Simulation summary

Task: estimate the HSE06 result for hydrogen interstitial near the heterointerface of an amorphous HfO2 film on amorphous Al2O3 (site in a-Al2O3 at 1.0 Å from interface no. 1, bound to 1 O in the +1 state and to 1 Al plus 1 Hf in the -1 state) (remark: one site in one model; the H stays a proton, with its electrons on the stack's own atoms; this method missed its lab check).
Answer: isotropic Hf-177 hyperfine coupling of the atom with the most spin (charge state 0) 122.9 MHz